First-principles data

- tetragonal AgCuAl2Se4 (space group #121): r2SCAN E_form -0.71 eV/atom
- cubic WO2 (space group #225): r²SCAN+U E_form -2.03 eV/atom [expt.: WO2 (P21/c): formation enthalpy -560.7 kJ/mol, or -1.9371 eV/atom (298 K)]
- monoclinic LiSr2SiO4F (space group #11): r2SCAN E_form -3.27 eV/atom
- iodosodalite (Na4Al3Si3O12I): r2SCAN E_form -2.87 eV/atom
- triclinic Na2Ba2UO2S4 (space group #2): r2SCAN E_form -2.33 eV/atom
- RbBa2(N3)5 (space group P2/c): r2SCAN E_form -0.23 eV/atom
- orthorhombic Na2GdCl5 (space group #62): r2SCAN E_form -2.35 eV/atom
- tetragonal Na3PS4 (space group P-421c): r2SCAN E_form -1.06 eV/atom